Computed values

AlSb in F-43m
functional: HSEsol
computed band gap Eg: 1.68 eV
observed: band gap = 1.6 eV (zincblende, 0 K)

β-beryllium hydroxide
functional: an optimally tuned hybrid (PBE-based)
offset of the lowest direct gap above the band gap, calculated with the optimally tuned hybrid: 0.00 eV
tuned short-range Hartree–Fock exchange fraction: 39.0 %
⟨r²⟩ − ⟨r⟩² of the Wannier function used for tuning: 1.46 Å²

cubic CoV in Pm-3m, no. 221
functional: r²SCAN
maximum on-site magnetic moment: 1.56 μ_B
saturation magnetisation μ_0M_s: 0.95 T
abs(P(EF)): 63 %
energy advantage of parallel spin alignment over the best alternative arrangement: 78 meV per magnetic atom

monoclinic CrTlCl3 in C2/c, no. 15
functional: r²SCAN+U+rVV10
atomic volume: 24.3 Å^3/atom

orthorhombic VCsO2Se in Cmc2_1, no. 36
functional: PBE
net spin moment: 0.00 μ_B/atom

rhombohedral BiPr3Te3 in R3c, no. 161
functional: PBE
atomic volume: 32.1 Å^3/atom

trigonal RhLiCs2Cl6 in P-3m1, no. 164
functional: r²SCAN+rVV10
net spin moment: 0.00 μ_B/atom

orthorhombic AlTi3N in Cmcm, no. 63
functional: r²SCAN
computed band gap Eg: 0.00 eV